the reaction Ru(chd)(CO)3* → Ru(cyclo[CH2CHCHCHCHCH])(CO)3* + H* on Ru(0001) precovered with 7.5 NH per nm², 1.59 nm² cell, chd: 1,3-cyclohexadiene
functional: r2SCAN+rVV10//rev-vdW-DF2
remark: the same calculation in rev-vdW-DF2 missed its lab check on clean surfaces' barriers; a lower path, on which other bonds change too, may exist
ETS − EIS, with the adsorbed reactant as initial state: 1.58 eV
ETS relative to the gas-phase reactant: -2.02 eV
transition-state energy relative to that on the clean surface, both referenced to the gas phase: 1.86 eV